1. SrNiHgGa2 in P4/mmm: PBEsol near-Fermi-level density of states (DOS, window half-width ≈ 0.2 eV) 0.551 states/eV per atom
2. rhombohedral Hg2Mg2S5Sn in R3m, P = 12 GPa: WC near-Fermi-level density of states (DOS, window half-width ≈ 0.2 eV) 0.131 states/eV per atom
3. orthorhombic Au4HfScSi2 in Amm2, biaxial ε_∥ = -2.4%, (001) plane: optB88-vdW near-Fermi-level density of states (DOS, window half-width ≈ 0.2 eV) 0.279 states/eV per atom
4. hexagonal AlNiPdTi in P-6m2, biaxial ε_∥ = -1%, (10-10) plane: PBEsol (remark: doubtful: the differences between the cells may be largely numerical noise or rounding) near-Fermi-level density of states (DOS, window half-width ≈ 0.2 eV) 0.721 states/eV per atom
5. monoclinic AuSb2Si4 in C2/m: r2SCAN near-Fermi-level density of states (DOS, window half-width ≈ 0.2 eV) 0.293 states/eV per atom
6. β-brass (CuZn) in Pm-3m, +1.5% biaxial strain in (111), no Poisson relaxation: LDA near-Fermi-level density of states (DOS, window half-width ≈ 0.2 eV) 0.235 states/eV per atom, mean carrier speed at the Fermi energy 13.21 10⁵ m/s, strain energy per atom 6.485 meV atom⁻¹, mean in-plane normal stress in the tension-positive convention 5.583 GPa
7. orthorhombic Fe7Ni in Pmmm: PBEsol near-Fermi-level density of states (DOS, window half-width ≈ 0.2 eV) 1.186 states/eV per atom, electron spin polarization in an energy window around E_F -11.55 %, maximum atom-resolved spin moment 2.549 μB
8. monoclinic Mo2S3Se3Ta in Cm: v2-sregTM near-Fermi-level density of states (DOS, window half-width ≈ 0.2 eV) 0.340 states/eV per atom
9. LuCu2GeP in I4mm: LDA (VWN) near-Fermi-level density of states (DOS, window half-width ≈ 0.2 eV) 0.446 states/eV per atom
10. trigonal CZr6 in P-31m: PBEsol near-Fermi-level density of states (DOS, window half-width ≈ 0.2 eV) 0.967 states/eV per atom, shear modulus (VRH average) 48.11 GPa, polycrystalline Young's modulus (Hill) 125.5 GPa, C11 178.0 GPa, C12 69.37 GPa, C13 73.07 GPa
11. tetragonal Sn2YZn in P4/nmm: r2SCAN near-Fermi-level density of states (DOS, window half-width ≈ 0.2 eV) 0.377 states/eV per atom
12. cubic Mo3Ti in Fm-3m, P = 5 GPa: optB88-vdW near-Fermi-level density of states (DOS, window half-width ≈ 0.2 eV) 0.764 states/eV per atom, mean carrier speed at the Fermi energy 5.977 10⁵ m/s
13. orthorhombic NiPt4RuSi4 in Amm2: HSE06 (remark: doubtful) near-Fermi-level density of states (DOS, window half-width ≈ 0.2 eV) 0.256 states/eV per atom
14. epsilon-dititanium nitride, +4.5% shear, axes [110] and [001]: r²SCAN-L near-Fermi-level density of states (DOS, window half-width ≈ 0.2 eV) 0.483 states/eV per atom
15. orthorhombic MnPd5 in Amm2: BEEF-vdW near-Fermi-level density of states (DOS, window half-width ≈ 0.2 eV) 1.188 states/eV per atom, electron spin polarization in an energy window around E_F -1.52 %, maximum atom-resolved spin moment 3.916 μB
16. cubic NbPt2 in Fd-3m: MN15-L near-Fermi-level density of states (DOS, window half-width ≈ 0.2 eV) 1.258 states/eV per atom
17. trigonal ordered MnSb0.5As0.25P0.25 in P-3m1: PBEsol near-Fermi-level density of states (DOS, window half-width ≈ 0.2 eV) 0.816 states/eV per atom, electron spin polarization in an energy window around E_F -37.77 %, shear modulus (VRH average) 32.42 GPa, polycrystalline Young's modulus (Hill) 87.91 GPa, C11 144.2 GPa, C12 71.71 GPa
18. cubic gallium selenide in F-43m: LDA near-Fermi-level density of states (DOS, window half-width ≈ 0.2 eV) 0.778 states/eV per atom, mean carrier speed at the Fermi energy 4.045 10⁵ m/s
19. tetragonal AlBi2FeO6 in P4/mmm: PBEsol near-Fermi-level density of states (DOS, window half-width ≈ 0.2 eV) 0.359 states/eV per atom, electron spin polarization in an energy window around E_F -75.34 %, maximum atom-resolved spin moment 1.148 μB
20. orthorhombic ordered Ti0.75Hf0.25C in Cmmm, biaxial ε_∥ = -2%, (001) plane: PBEsol near-Fermi-level density of states (DOS, window half-width ≈ 0.2 eV) 0.149 states/eV per atom, strain energy per atom 15.80 meV atom⁻¹, mean in-plane normal stress in the tension-positive convention -12.20 GPa
21. IrRu6 in R-3m: r2SCAN near-Fermi-level density of states (DOS, window half-width ≈ 0.2 eV) 0.998 states/eV per atom
22. trigonal As2Au2BaPb in P-3m1: MVS near-Fermi-level density of states (DOS, window half-width ≈ 0.2 eV) 0.123 states/eV per atom
23. rhombohedral NOSc2 in R-3m: HSE06 near-Fermi-level density of states (DOS, window half-width ≈ 0.2 eV) 0.216 states/eV per atom, mean carrier speed at the Fermi energy 8.124 10⁵ m/s
24. orthorhombic ordered Mg3PdAl0.5Ga0.5 in Pmm2, ε_[010] = -0.5%, uniaxial: HSE06 near-Fermi-level density of states (DOS, window half-width ≈ 0.2 eV) 0.304 states/eV per atom, uniaxial tensile stress (negative in compression) -0.425 GPa
25. orthorhombic LaNiO3 in Imma, biaxial ε_∥ = -1.5%, (001) plane: PBEsol near-Fermi-level density of states (DOS, window half-width ≈ 0.2 eV) 0.339 states/eV per atom, strain energy per atom 4.575 meV atom⁻¹, mean in-plane normal stress in the tension-positive convention -4.476 GPa
26. orthorhombic ordered Hf2TiSi0.5Ge1.5 in Amm2, ε_[100] = +1.2%, uniaxial: BLYP near-Fermi-level density of states (DOS, window half-width ≈ 0.2 eV) 0.946 states/eV per atom
27. tetragonal As2NbSn2Ti in P4mm, +4.5% biaxial strain in (001), no Poisson relaxation: LAK near-Fermi-level density of states (DOS, window half-width ≈ 0.2 eV) 0.374 states/eV per atom
28. orthorhombic Ba2CuPd3Zn4 in C222, [100] axis strained by +2%, remaining dimensions unchanged: PBEsol near-Fermi-level density of states (DOS, window half-width ≈ 0.2 eV) 0.449 states/eV per atom, strain energy per atom 1.674 meV atom⁻¹, uniaxial tensile stress (negative in compression) 1.336 GPa
29. monoclinic ordered Ge0.75Sn0.25C in Pm: HSE06 near-Fermi-level density of states (DOS, window half-width ≈ 0.2 eV) 0.152 states/eV per atom
30. Ti5MoCo4 in P4/mmm, +1.5% biaxial strain in the (001) plane: PBEsol near-Fermi-level density of states (DOS, window half-width ≈ 0.2 eV) 1.022 states/eV per atom, strain energy per atom 5.734 meV atom⁻¹, mean in-plane normal stress in the tension-positive convention 5.063 GPa
31. Ti2Ru in P-3m1: LDA near-Fermi-level density of states (DOS, window half-width ≈ 0.2 eV) 1.188 states/eV per atom, electron spin polarization in an energy window around E_F -3.98 %, maximum atom-resolved spin moment 0.599 μB
32. PbSnZnTe3 in Imm2: PBEsol near-Fermi-level density of states (DOS, window half-width ≈ 0.2 eV) 0.223 states/eV per atom